Q: What does r²SCAN give for BaPtAl3 (I4mm)?
A: The volumetric mass density is 6.20 g cm⁻³, the formation energy ΔEcp relative to the most competing phases is 99 meV atom⁻¹, the cohesive energy per atom is 4.35 eV/atom and the DOS at EF is 0.48 per eV per atom.

Task: estimate the r²SCAN result for Ag2Te3O8 (P21/c).
Answer: volumetric mass density 6.29 g cm⁻³, formation energy ΔEcp relative to the most competing phases 52 meV atom⁻¹ and cohesive energy per atom 3.52 eV/atom

Task: estimate the r²SCAN result for Fe2Rh3Al (P-3m1).
Answer: volumetric mass density 9.28 g cm⁻³, formation energy ΔEcp relative to the most competing phases 12 meV atom⁻¹, cohesive energy per atom 5.42 eV/atom and DOS at EF 0.80 per eV per atom

Q: What does r2SCAN+U give for CaCu3O4 (Pm-3n)?
A: The volumetric mass density is 5.71 g cm⁻³ and the formation energy ΔEcp relative to the most competing phases is -10 meV atom⁻¹.

Q: What does r²SCAN give for IrGe (Pnma)?
A: The volumetric mass density is 14.05 g cm⁻³, the formation energy ΔEcp relative to the most competing phases is -16 meV atom⁻¹, the cohesive energy per atom is 5.82 eV/atom and the DOS at EF is 0.52 per eV per atom.

Q: What does r²SCAN give for WCoB (Pnma)?
A: The volumetric mass density is 13.92 g cm⁻³, the cohesive energy per atom is 6.67 eV/atom and the DOS at EF is 0.197 per eV per atom.
When it is measured, the density is 13.69 g/cm³.

Q: What does r²SCAN give for PbPdTe2F2 (R-3m)?
A: The volumetric mass density is 7.16 g cm⁻³, the formation energy ΔEcp relative to the most competing phases is 104 meV atom⁻¹ and the cohesive energy per atom is 3.53 eV/atom.

Q: What does r2SCAN+D4 give for Rh2Bi3I2 (R-3m)?
A: The volumetric mass density is 9.14 g cm⁻³ and the DOS at EF is 0.64 per eV per atom.

Task: estimate the r²SCAN result for NiIn3 (Pnma).
Answer: volumetric mass density 8.38 g cm⁻³, formation energy ΔEcp relative to the most competing phases 51 meV atom⁻¹, cohesive energy per atom 3.06 eV/atom and DOS at EF 0.34 per eV per atom

Q: What does r²SCAN give for Ag2HfO3 (P63/mcm)?
A: The volumetric mass density is 8.10 g cm⁻³, the formation energy ΔEcp relative to the most competing phases is 48 meV atom⁻¹ and the cohesive energy per atom is 5.36 eV/atom.

Q: What does GGA-PBEsol give for Ca2Ru2Al2B (I4/mmm)?
A: The volumetric mass density is 4.35 g cm⁻³, the formation energy ΔEcp relative to the most competing phases is 9 meV atom⁻¹ and the DOS at EF is 0.49 per eV per atom.

Q: What does GGA-PBEsol give for Ba6ZnSnO2 (Pmma)?
A: The volumetric mass density is 5.58 g cm⁻³, the formation energy ΔEcp relative to the most competing phases is 33 meV atom⁻¹ and the DOS at EF is 0.75 per eV per atom.

Q: What does r²SCAN give for BaLaGaTiO6 (P21/m)?
A: The volumetric mass density is 6.63 g cm⁻³ and the cohesive energy per atom is 6.22 eV/atom.

Task: estimate the r2SCAN+rVV10 result for MgHg2Cd8RhS12 (P1).
Answer: volumetric mass density 5.12 g cm⁻³, formation energy ΔEcp relative to the most competing phases 102 meV atom⁻¹ and cohesive energy per atom 3.02 eV/atom

Task: estimate the r²SCAN result for Cs2SrF4 (I4/mmm).
Answer: volumetric mass density 4.26 g cm⁻³, formation energy ΔEcp relative to the most competing phases 19 meV atom⁻¹ and cohesive energy per atom 4.38 eV/atom

Task: estimate the vdW-DF-cx result for Rb2Ba3Sr8Te12 (R-3m).
Answer: volumetric mass density 4.82 g cm⁻³ and formation energy ΔEcp relative to the most competing phases 44 meV atom⁻¹

Task: estimate the r²SCAN result for ZnBe2Se3 (Cc).
Answer: volumetric mass density 4.69 g cm⁻³, formation energy ΔEcp relative to the most competing phases 14 meV atom⁻¹ and cohesive energy per atom 3.67 eV/atom

Task: estimate the r2SCAN+D4 result for H4Si3O4 (I-42d).
Answer: volumetric mass density 1.56 g cm⁻³ and formation energy ΔEcp relative to the most competing phases 62 meV atom⁻¹

Q: What does r²SCAN give for HoIrPb (P-62m)?
A: The volumetric mass density is 14.45 g cm⁻³ and the DOS at EF is 0.52 per eV per atom.

Q: What does r2SCAN+rVV10 give for SrSeO3 (Pnma)?
A: The volumetric mass density is 4.76 g cm⁻³, the formation energy ΔEcp relative to the most competing phases is -134 meV atom⁻¹ and the cohesive energy per atom is 4.75 eV/atom.

Q: What does r2SCAN+rVV10 give for Ga4Al5Sb9 (C2)?
A: The volumetric mass density is 4.83 g cm⁻³, the formation energy ΔEcp relative to the most competing phases is 3 meV atom⁻¹ and the cohesive energy per atom is 3.33 eV/atom.

Task: estimate the r2SCAN+rVV10 result for cubic boron monophosphide.
Answer: volumetric mass density 2.98 g cm⁻³, formation energy ΔEcp relative to the most competing phases -305 meV atom⁻¹ and cohesive energy per atom 5.42 eV/atom
Experimentally, it has a density of 2.9 g/cm³ and a cohesive energy of 984 kJ/mol (heats of formation).

Task: estimate the r²SCAN result for Th5Be4Ga2Ge2Si3 (Cmcm).
Answer: volumetric mass density 8.32 g cm⁻³, formation energy ΔEcp relative to the most competing phases 64 meV atom⁻¹, cohesive energy per atom 5.12 eV/atom and DOS at EF 0.40 per eV per atom

Task: estimate the r²SCAN result for GeTa4Mo4Se15 (Cm).
Answer: volumetric mass density 7.24 g cm⁻³, formation energy ΔEcp relative to the most competing phases 74 meV atom⁻¹, cohesive energy per atom 4.74 eV/atom and DOS at EF 0.16 per eV per atom

Task: estimate the r²SCAN result for CsTi12Mo6N21 (P-31m).
Answer: volumetric mass density 5.77 g cm⁻³, cohesive energy per atom 6.08 eV/atom and DOS at EF 0.35 per eV per atom

Task: estimate the r²SCAN result for KSc4S6 (P2/m) (non-spin-polarized).
Answer: volumetric mass density 2.69 g cm⁻³, cohesive energy per atom 5.28 eV/atom and DOS at EF 0.292 per eV per atom

Q: What does r2SCAN+D4 give for Ta2CN2H2 (R-3m)?
A: The volumetric mass density is 10.12 g cm⁻³, the formation energy ΔEcp relative to the most competing phases is 161 meV atom⁻¹ and the DOS at EF is 0.18 per eV per atom.

Task: estimate the r2SCAN+rVV10 result for Sr4Bi2O (I4mm).
Answer: volumetric mass density 5.96 g cm⁻³, formation energy ΔEcp relative to the most competing phases -72 meV atom⁻¹ and cohesive energy per atom 3.98 eV/atom

Task: estimate the r²SCAN result for ordered Ba4Ga2Hf0.5Ti0.5TeO12 (R-3m).
Answer: volumetric mass density 6.67 g cm⁻³, formation energy ΔEcp relative to the most competing phases 0 meV atom⁻¹ and cohesive energy per atom 5.43 eV/atom

Task: estimate the GGA-PBEsol result for TiIr (P4/mmm).
Answer: volumetric mass density 13.65 g cm⁻³, formation energy ΔEcp relative to the most competing phases 17 meV atom⁻¹ and DOS at EF 1.04 per eV per atom

Q: What does r²SCAN give for Zr19Te21 (P31m)?
A: The volumetric mass density is 7.23 g cm⁻³, the formation energy ΔEcp relative to the most competing phases is 27 meV atom⁻¹, the cohesive energy per atom is 4.92 eV/atom and the DOS at EF is 0.29 per eV per atom.

Q: What does r²SCAN give for GdGe39AsSe32S7 (P1)?
A: The volumetric mass density is 4.86 g cm⁻³, the formation energy ΔEcp relative to the most competing phases is 94 meV atom⁻¹ and the cohesive energy per atom is 3.46 eV/atom.